Simulation summary

According to hybrid DFT (HSE06), a vanadium atom occupying an Al lattice site in ordered AlSb₀.₁₂₅As₀.₈₇₅ (F-43m, cubic) (site 16e of an ordered alloy, neighbours 3×As and 1×Sb, ⟨d⟩ = 2.49 Å, all Δμ = 0 (elemental references)) (remark: a hybrid suits this metal reservoir poorly; not checked against measurements) has a formation energy with Fermi level in mid gap of 0.64 eV, a most stable charge with Fermi level in mid gap of 0.00 e, a formation energy with Fermi level at valence band top (charge 0) of 0.64 eV and a formation energy with Fermi level at valence band top (charge -1) of 2.12 eV.
According to r2SCAN with HSE06 band edges, a Zr atom occupying a Zn lattice site (ZrZn) in ordered Mg₀.₂₅Zn₀.₇₅Se (P-43m, cubic) (atomically ordered alloy, each species in equilibrium with its pure elemental phase) (remark: not checked against measurements) has a formation energy with Fermi level in mid gap of -0.21 eV and a most stable charge with Fermi level in mid gap of 2 e.
At the hybrid DFT (HSE06) level, a Li atom occupying a Dy lattice site (LiDy) in dysprosium oxide Dy₂O₃ (Ia-3, cubic) (8a site, 6-fold coordinated by O, average neighbour distance 2.28 Å, with elemental reservoirs) (remark: the guest's 4f shell is frozen; not checked against measurements) shows a formation energy with Fermi level in mid gap of 6.41 eV, a most stable charge with Fermi level in mid gap of -2 e and a formation energy with Fermi level at valence band top (charge -2) of 11.88 eV.
According to hybrid DFT (HSE06), a Na atom occupying an Al lattice site (NaAl) in ordered AlSb₀.₅As₀.₅ (P-4m2, tetragonal) (atomically ordered alloy, each species in equilibrium with its pure elemental phase) (remark: not checked against measurements) has a formation energy with Fermi level in mid gap of 2.04 eV, a most stable charge with Fermi level in mid gap of -1 e, a formation energy with Fermi level at valence band top (charge 0) of 2.44 eV, a formation energy with Fermi level at valence band top (charge -1) of 2.71 eV and a formation energy with Fermi level at valence band top (charge -2) of 3.57 eV.
According to rev-vdW-DF2 with HSE06 band edges, interstitial B in Zn4SeS3 (P-43m) (an ordered alloy, with the pure elements as reservoirs) (remark: a lower state may be missing; not checked against measurements) has a formation energy with Fermi level in mid gap of 3.77 eV and a most stable charge with Fermi level in mid gap of 1 e.
According to hybrid DFT (HSE06), a Be atom occupying a Hf lattice site (BeHf) in ordered Hf₀.₅Zr₀.₅O₂ (P2₁, monoclinic) (atomically ordered alloy, each species in equilibrium with its pure elemental phase) (remark: a hybrid suits this metal reservoir poorly; not checked against measurements) has a formation energy with Fermi level in mid gap of 5.60 eV, a most stable charge with Fermi level in mid gap of -2 e, a formation energy with Fermi level at valence band top (charge 0) of 8.13 eV and a formation energy with Fermi level at valence band top (charge -2) of 11.33 eV.
At the hybrid DFT (HSE06) level, Ru at an interstitial site (Ruᵢ) in ordered Mg₀.₇₅Cd₀.₂₅Te (P-43m, cubic) (atomically ordered alloy, each species in equilibrium with its pure elemental phase) (remark: a lower state may be missing; a hybrid suits this metal reservoir poorly; not checked against measurements) shows a formation energy with Fermi level in mid gap of 2.48 eV, a most stable charge with Fermi level in mid gap of 1 e, a formation energy with Fermi level at valence band top (charge +2) of 0.71 eV, a formation energy with Fermi level at valence band top (charge +1) of 1.10 eV, a formation energy with Fermi level at valence band top (charge 0) of 2.70 eV and a formation energy with Fermi level at valence band top (charge -1) of 5.27 eV.
According to r2SCAN+rVV10 with HSE06 band edges, O on S's site in Ge4SeS3 (P-1) (an ordered alloy, on the 2i site with 3 Ge neighbours at a mean 2.43 Å, with the pure elements as reservoirs) (remark: not checked against measurements) has a formation energy with Fermi level in mid gap of -1.24 eV and a most stable charge with Fermi level in mid gap of 0.00 e.
According to rev-vdW-DF2 with HSE06 band edges, Ru on In's site in InAl3P4 (P-43m) (an ordered alloy, with the pure elements as reservoirs) (remark: not checked against measurements) has a formation energy with Fermi level in mid gap of 1.88 eV and a most stable charge with Fermi level in mid gap of 1 e.
According to hybrid DFT (HSE06), a B atom occupying an O lattice site (BO) in zircon-type ZrSiO₄ (μ_i = μ_i(pure element) for every species) (remark: not checked against measurements) has a formation energy with Fermi level in mid gap of 7.00 eV, a most stable charge with Fermi level in mid gap of 3 e, a formation energy with Fermi level at valence band top (charge +3) of -2.68 eV, a formation energy with Fermi level at valence band top (charge +2) of 1.03 eV, a formation energy with Fermi level at valence band top (charge +1) of 4.82 eV and a formation energy with Fermi level at valence band top (charge -1) of 14.14 eV.
At the hybrid DFT (HSE06) level, an O atom occupying a P lattice site (OP) in ordered Ga₀.₇₅Al₀.₂₅P (P-43m, cubic) (atomically ordered alloy, each species in equilibrium with its pure elemental phase) (remark: not checked against measurements) shows a formation energy with Fermi level in mid gap of -0.70 eV, a most stable charge with Fermi level in mid gap of 1 e, a formation energy with Fermi level at valence band top (charge +1) of -1.84 eV, a formation energy with Fermi level at valence band top (charge 0) of -0.37 eV and a formation energy with Fermi level at valence band top (charge -1) of 1.13 eV.
At the hybrid DFT (HSE06) level, a vanadium atom occupying a Sb lattice site in stibnite Sb₂S₃ (substitutional on Wyckoff site 4c, surrounded by 5 sulfur atoms at a mean 2.70 Å, atoms taken from and returned to the pure elements) (remark: a hybrid suits this metal reservoir poorly; not checked against measurements) shows a formation energy with Fermi level in mid gap of -2.26 eV, a most stable charge with Fermi level in mid gap of 0.00 e, a formation energy with Fermi level at valence band top (charge +2) of -2.73 eV, a formation energy with Fermi level at valence band top (charge +1) of -2.71 eV, a formation energy with Fermi level at valence band top (charge 0) of -2.26 eV and a formation energy with Fermi level at valence band top (charge -1) of -1.33 eV.
At the r2SCAN with HSE06 band edges level, an Ir atom occupying an In lattice site (IrIn) in ordered In₀.₂₅Al₀.₇₅As (P-43m, cubic) (atomically ordered alloy, each species in equilibrium with its pure elemental phase) (remark: not checked against measurements) shows a formation energy with Fermi level in mid gap of 2.60 eV and a most stable charge with Fermi level in mid gap of 0.00 e.
At the rev-vdW-DF2 with HSE06 band edges level, Pt at an interstitial site (Ptᵢ) in ordered Sc₀.₁₂₅Al₀.₈₇₅N (Cm, monoclinic) (atomically ordered alloy, each species in equilibrium with its pure elemental phase) (remark: a lower state may be missing; not converged with the cell's size; not checked against measurements) shows a formation energy with Fermi level in mid gap of 5.42 eV and a most stable charge with Fermi level in mid gap of 0.00 e.
At the hybrid DFT (HSE06) level, a Sc atom occupying a Pb lattice site (ScPb) in galena (PbS) (μ_i = μ_i(pure element) for every species) (remark: a hybrid suits this metal reservoir poorly; not checked against measurements) shows a formation energy with Fermi level in mid gap of -3.73 eV, a most stable charge with Fermi level in mid gap of 1 e and a formation energy with Fermi level at valence band top (charge +1) of -4.13 eV.
According to rev-vdW-DF2 with HSE06 band edges, Pt at an interstitial site (Ptᵢ) in luzonite Ga₀.₇₅Al₀.₂₅As (P-43m, cubic) (atomically ordered alloy, each species in equilibrium with its pure elemental phase) (remark: a lower state may be missing; not checked against measurements) has a formation energy with Fermi level in mid gap of 1.80 eV and a most stable charge with Fermi level in mid gap of 0.00 e.
According to rev-vdW-DF2 with HSE06 band edges, interstitial Li in Bi3SbTe6 (R-3m) (an ordered alloy, with the pure elements as reservoirs) (remark: a lower state may be missing; not checked against measurements) has a formation energy with Fermi level in mid gap of -1.22 eV and a most stable charge with Fermi level in mid gap of 1 e.
At the rev-vdW-DF2 with HSE06 band edges level, a Mn atom occupying a Zr lattice site (MnZr) in lead zirconium titanium oxide Pb₂ZrTiO₆ (R3m, rhombohedral) (μ_i = μ_i(pure element) for every species) (remark: not checked against measurements) shows a formation energy with Fermi level in mid gap of 4.98 eV and a most stable charge with Fermi level in mid gap of 0.00 e.
According to rev-vdW-DF2 with HSE06 band edges, a Ca atom occupying a Zn lattice site (CaZn) in zinc-blende ZnSe (μ_i = μ_i(pure element) for every species) (remark: not checked against measurements) has a formation energy with Fermi level in mid gap of -1.45 eV and a most stable charge with Fermi level in mid gap of 0.00 e.